Calculated properties

Calculations on a surface Hf atom (bonded to 4 O and 4 F; 2.4 Å below the adsorbate-free surface's top heavy atom; one of 3 alike) beside intact adsorbed Ta(NMe2)5 on fluorinated m-HfO2(-111) slab with 18.3 F atoms per nm² of surface (coverage 0.76 per nm²) with PBEsol ΔSCF on r²SCAN+rVV10 geometries (remark: its lab check passed, but had no case like this; the surface is metastable, as it has a lower form; a bond of the surface opens; less sure, as electrons probably drifted into a level that the hole pulls down; less sure for a transition metal in a compound) yield a Hf 4f7/2 binding energy shift relative to the substrate peak of 0.69 eV.